At the DFT-HSE06 level, P on Ca's site in CaF2 in Fm-3m (with the pure elements as reservoirs) (remark: not checked against measurements) shows a formation energy with Fermi level at valence band top (charge -2) of 22.85 eV and a formation energy with Fermi level at valence band top (charge -4) of 38.67 eV.

At the DFT-r2SCAN level, a Ge vacancy near the SiO2/Ge(001) interface (Δz = 3.4 Å into Ge from interface 1, site with coordination 4 (all Ge)) (remark: one site in one model; one charge is only metastable; not converged with the cell's size; the same calculation in HSE06 missed its lab check) shows a transition level above valence band of Ge (-2/-3) of 0.63 eV and a transition level above valence band of Ge (-3/-4) of 0.87 eV.

At the r2SCAN+rVV10 level, the reaction O-Sn(iPr)(NMe2)2* + H2O → O-Sn(iPr)(NMe2)(OH)* + HNMe2 (co-reactant's ligand exchange; following O-H* + Sn(iPr)(NMe2)3 → O-Sn(iPr)(NMe2)2* + HNMe2; the grafted Sn is bonded to one O and two OH of the surface) on hydroxylated β-Ga2O3(010), with 5.8 terminal OH and 5.8 bridging OH per nm² (1.37 nm² cell) (remark: this method missed its lab check on barriers; a barrierless path may exist; a higher saddle may lie on the way; other bonds change too; the barrier may be largely the molecule's release from another site; the path ends above the lowest product, and the step's own rise may be far lower; the reference surface relaxed to a lower form) shows an overall barrier (largest rise from any state to a later one, desorption included) of 1.38 eV.

At the ωB97M-V//r2SCAN+rVV10 level, the reaction Y* + 3 F* + 3 HCl(g) → YCl3(g) + 3 HF(g) at the added Y atom (originally bonded to 6 F) on (010) surface of YF3 with one extra YF3 unit (1.66 nm^2 surface supercell) (remark: r2SCAN+rVV10 missed its lab check on which materials etch) shows an overall reaction energy per atom removed of 3.53 eV.

At the DFT-HSE06 level, the Pt_Ti defect in rutile (titanium dioxide) (charge +1, spin 1/2, about C1 symmetry, nucleus: O with 1 Pt at 1.90 Å and 2 Ti at 2.12 to 2.15 Å, with the most spin) shows a net p spin on the atom (in its PAW sphere) of 0.447 electrons.

According to r2SCAN+rVV10, the etch step O3(g) → O (on 1 Ti) + O2 (on 2 Ti) (O3 breaking its O-O bond) on clean (100) surface of TiN (1.16 nm^2 surface supercell) (remark: not checked against measurements) has an adsorption energy before reaction (negative if bound) of -4.97 eV and a reaction energy (from the separated reactants to the product) of -8.03 eV.

According to HISS, the N_i defect in w-aluminum nitride (spin state with total moment 2 μB for defect charge +1 and 1 μB for defect charge 0) (remark: such values missed their lab check) has a vertical emission energy if radiative (electron capture at charge +1) of 2.66 eV, a vertical photoionization energy (electron release from charge 0) of 5.39 eV, a vertical emission energy if radiative (hole capture at charge 0) of 1.23 eV and a vertical photoionization energy (hole release from charge +1) of 3.95 eV.

According to DFT-r2SCAN, an O atom (bonded to 3 In; to 4 In without the defect; 2.51 Å from the defect) at an O vacancy (charge 0; the missing O was bonded to 3 In; nearest metals In at 1.7 Å, In at 1.8 Å, In at 2.1 Å, In at 3.5 Å and In at 3.8 Å) in indium zinc oxide (amorphous, 5 In per 1 Zn) (remark: such values missed their lab check; a learned potential made the glass; it may ionize in a larger cell) has a quadrupole coupling C_Q of ¹⁷O of 3.42 MHz and a field-gradient asymmetry η of 0.33.

At the DFT-PBEsol level, the band of the antisymmetric Mo-O stretch of O bonded to Mo (one mode per cell) at the reacting site before the step O-MoO2Cl* + H2O → O-MoO2(OH)* + HCl (earlier: MoO2Cl2 binds at O-H and loses Cl as HCl) on OH-terminated amorphous InGaZnO4 (6.9 OH nm⁻²) (supercell cross-section 1.2 nm²) (remark: one small patch, and a learned potential made the glass) shows a mean length of the stretching bonds of 1.715 Å.

According to LAK on r2SCAN geometries, an O atom (bonded to 1 Ga and 3 Zn; 2.97 Å from the defect) at an O vacancy holding one H (charge +1; as H on metal; the missing O was bonded to 1 Ga and 3 Zn; nearest metals Zn at 1.8 Å, Zn at 1.9 Å, Zn at 2.8 Å, Ga at 3.0 Å and Zn at 3.2 Å) in gallium zinc oxide (amorphous, 1 Ga per 2 Zn) (remark: such values missed their lab check; a learned potential made the glass; includes a lasting rearrangement of the glass) has a quadrupole coupling C_Q of ¹⁷O of -3.47 MHz.

At the RPBE//rev-vdW-DF2 level, the reaction CH3C(CH3)NH* → CH3C(CH3)N* + H* on Al-terminated Ni2Al3(10-11) (remark: not checked against measurements) shows a reaction energy (each species adsorbed separately) of 0.01 eV.

According to DFT-r2SCAN, an extra Ni atom in hydrogenated amorphous silicon carbonitride (SiCN:H) with 39% H (charge +1, mean over cells' lowest sites) (remark: the glass is a bond-switching model) has a Bader charge of Ni of 0.37 e.

At the DFT-HSE06 level, the Ba_Hf-F_i associate in monoclinic hafnium oxide in P21/c (charge 0, spin 1/2, about C1 symmetry, nucleus: O with 1 O at 1.45 Å, 2 Hf at 2.09 to 2.77 Å and 1 Ba at 2.70 Å, part of the defect, 4.78 Å from the atom with the most spin) (remark: a lower, rearranged state exists) shows a principal ¹⁷O hyperfine value (smallest in size) of -0.26 MHz, a principal ¹⁷O hyperfine value (middle in size) of -0.36 MHz, a principal ¹⁷O hyperfine value (largest in size) of -1.77 MHz and a core-polarization part of the isotropic ¹⁷O hyperfine coupling of 0.35 MHz.

At the rev-vdW-DF2 level, a supported Sb5 cluster on the bare (10-10) facet of ZnO in the wurtzite (B4) structure (unreacted adsorbed state) (remark: the same calculation in r2SCAN+rVV10 missed its lab check; the flat form isn't level) shows an energy of the heaped or upright form less the flat-lying form of -0.05 eV.

According to rev-vdW-DF2, the surface reaction CHCHC* → CHC* + CH* on tetragonal MoSi2(110) (Mo/Si termination) has a C-C distance in the transition state (breaking bond) of 1.97 Å, a magnitude of the transition state's imaginary frequency (rigid slab) of 500 cm-1, a net Bader charge on the adsorbate in the transition state of -2.79 e and a zero-point correction to the forward barrier of -0.12 eV.

At the DFT-r2SCAN level, cubic copper(I) iodide (CuI) in F-43m ([100] tensile deformation with full transverse and shear relaxation) shows a distance between the Cu-I neighbours that the load stretches most (at 12.5% tensile strain) of 2.644 Å, a distance between the Cu-I neighbours that the load stretches most (at 15% tensile strain) of 2.656 Å, a distance between the Cu-I neighbours that the load stretches most (at 17.5% tensile strain) of 2.671 Å, a distance between the Cu-I neighbours that the load stretches most (at 20% tensile strain) of 2.685 Å, a distance between the Cu-I neighbours that the load stretches most (at 22.5% tensile strain) of 2.702 Å and a distance between the Cu-I neighbours that the load stretches most (at 25% tensile strain) of 2.720 Å.

At the DFT-HSE06 level, O vacancy near the amorphous La2O3/amorphous SiO2 interface (at a depth of 0.1 Å in amorphous SiO2 from interface 2, with 2 La and 1 Si nearest neighbors) (remark: one site in one model) shows a net spin moment (charge state +1) of 1 μB, a shortest distance across the vacancy, Si-La (charge state +1) of 3.61 Å and a largest Hirshfeld spin of one atom, on Si (charge state +1) of 0.57 μB.

According to rev-vdW-DF2, the reaction NiCp(NO)* → Ni(cyclo[CCHCHCHCH])(NO)* + H* on Al/Ni-terminated NiAl(110) precovered with 10.7 H per nm² (cell cross-section 0.94 nm^2) (remark: this method missed its lab check on clean surfaces' barriers; the layer rearranges into a higher form than its reference, and a lower one may exist; the barrier may be too high, as the path starts above the reactants' lowest state) has an activation barrier from the adsorbed reactant of 2.18 eV.

At the r2SCAN+rVV10 on r2SCAN geometries level, an Fe atom inserted into amorphous Si3N4 (total cell charge 0, mean over cells of the lowest-energy site) (remark: not checked against measurements; a learned potential made the glass; the guest binds to a flaw of the glass in some cells; charge or spin leaves the guest in some cells; an electronic state is unsure) shows a solution energy (against bulk Fe) of 1.30 eV and a solution energy (against a free Fe atom) of -3.58 eV.

At the DD-PBE0 on r2SCAN geometries level, an Co atom inserted into amorphous Zn2SiO4 (total cell charge 0, mean over cells of the lowest-energy site) (remark: not checked against measurements; a learned potential made the glass; charge or spin leaves the guest in some cells; an electronic state is unsure; this method may prefer other sites) shows a solution energy (against a free Co atom) of -2.38 eV.

At the HSE06 on r2SCAN geometries level, a Ga atom (bonded to 4 O; 3.88 Å from the defect) at an O vacancy holding one H (charge +1; as H on metal; the missing O was bonded to 2 Ga and 1 Zn; nearest metals Ga at 1.8 Å, Ga at 2.2 Å, Zn at 2.4 Å, Ga at 2.9 Å and Ga at 3.1 Å) in amorphous Ga-Zn oxide (Ga:Zn = 5:1) (remark: such values missed their lab check; a learned potential made the glass; the sign means little, as η is near 1) shows a quadrupole coupling C_Q of ⁷¹Ga of -11.0 MHz.

According to DFT-r2SCAN, hexagonal beryllium (Be) in P63/mmc ([10-10] tensile deformation with full transverse and shear relaxation) has a Young's modulus (at small strain) of 322 GPa.

According to r2SCAN+rVV10, the ligand transfer F* + SnCl4 → Cl* + SnFCl3, which hands Cl to a top In atom (originally bonded to 6 F) on (01-12) InF3 (1.17 nm^2 surface supercell) has a length of the new Cl-In bond in the product of 2.55 Å.

At the HISS level, O at an interstitial site near the interface between the MoS2 monolayer and its amorphous SiO2 overlayer (0.1 Å into the monolayer MoS2 from interface 1, bonded to 1 S at charge 0, bonded to 1 S at charge -2) (remark: one site in one model; shallow levels aren't counted) shows a stable charge across the gap of monolayer MoS2 of 0.00 e.